First-principles data

When Li₃PS₄ (I4̄2m, tetragonal) (P = 5 GPa) is calculated with DFT (PBE) (remark: doubtful), the conduction-band effective mass is 0.59 m0. We ran WC on a two-dimensional structure of Hf₂SnS₅Se and found that its conduction-band effective mass is 0.44 m0. We ran DFT (PBEsol) on Ga₅P₂As₃ (R3m, rhombohedral) (under uniaxial strain of +2.25% in the [112̄0] direction, other dimensions fixed) and found that its conduction-band effective mass is 0.05 m0. When SiSb2O7 (P63/m) is calculated with DFT (r2SCAN), the conduction-band effective mass is 0.44 m0. We ran LAK on KNaZn2F6 (Fm-3m) (-1.5% uniaxial strain along [001]) and found that its conduction-band effective mass is 0.47 m0. We ran r2SCAN+D3(BJ) on CrO3 (Ama2) (+2% uniaxial strain along [100]) (remark: doubtful) and found that its conduction-band effective mass is 5.01 m0. When MgZn₃O₄ (Amm2, orthorhombic) (uniaxially strained by +1% along [100]) is calculated with DFT (PBE), the conduction-band effective mass is 0.22 m0. We ran DFT (r2SCAN) on PbTeO3 (P21/m) and found that its conduction-band effective mass is 1.52 m0. When CdHgZnS₃ (P3m1, trigonal) is calculated with DFT (PBEsol), the conduction-band effective mass is 0.06 m0. We ran revPBE on LaZrNO₂ (Pmma, orthorhombic) (P = 10 GPa) and found that its conduction-band effective mass is 0.51 m0. When Al₂BP₃ (P3m1, trigonal) is calculated with DFT (r2SCAN), the conduction-band effective mass is 0.35 m0. When NaAg₄Cl₅ (C2/m, monoclinic) is calculated with DFT (PBE), the conduction-band effective mass is 0.30 m0. When InGa₂AlO₆ (R3, rhombohedral) is calculated with DFT (PBEsol), the conduction-band effective mass is 0.25 m0. We ran GLLB-SC on In₂SeS (Pmn2₁, orthorhombic) and found that its conduction-band effective mass is 0.35 m0. When HgZnS2 (Cm) (-0.8% biaxial strain in the (001) plane) is calculated with DFT (r2SCAN), the conduction-band effective mass is 0.11 m0. We ran SCAN on zinc-blende SiSn and found that its conduction-band effective mass is 0.14 m0. When CdSnO₃ (R32, rhombohedral) (+1.5% (112̄0) biaxial strain) is calculated with DFT (PBE), the conduction-band effective mass is 0.14 m0. When norsethite BaMgC₂O₆ (R3̄m, rhombohedral) is calculated with DFT (r2SCAN), the conduction-band effective mass is 0.92 m0. When Pb₅HgS₆ (P6̄m2, hexagonal) is calculated with WC (remark: doubtful: the gap is so narrow that the bands may be inverted), the conduction-band effective mass is 0.31 m0. When SnWO₅ (I4mm, tetragonal) is calculated with DFT (LDA) (remark: doubtful), the conduction-band effective mass is 0.97 m0. We ran DFT (PBEsol) on TlGeI₃ (R3m, rhombohedral) (under uniaxial strain of +1.6% in the [0001] direction, other dimensions fixed) and found that its conduction-band effective mass is 0.18 m0. We ran DFT (PBEsol) on a two-dimensional structure of ZrSn₃S₈ (under an in-plane biaxial strain of +1.2%) and found that its conduction-band effective mass is 0.37 m0. When InGaAlN3 (Cm) (+1.2% biaxial strain in the (010) plane) is calculated with DFT (PBE), the conduction-band effective mass is 0.14 m0. When GeBi₃SbTe₇ (P3m1, trigonal) is calculated with DFT (LDA) (remark: doubtful: the gap is so narrow that the bands may be inverted), the conduction-band effective mass is 0.11 m0.